First-principles data

An O atom (bonded to 2 Ga and 1 Zn; to 1 Ga and 3 Zn without the defect; 2.73 Å from the defect) at interstitial H (charge -1; as H on metal; nearest metals Ga at 1.5 Å, Ga at 2.5 Å, Ga at 2.6 Å, Zn at 3.2 Å and Ga at 3.4 Å) in amorphous InGaZnO4 of low density (5.53 g/cm³) was studied in LAK on r2SCAN geometries (remark: such values missed their lab check; a learned potential made the glass; usually not the lowest form at this charge; includes a lasting rearrangement of the glass), where its quadrupole coupling C_Q of ¹⁷O equals 2.40 MHz.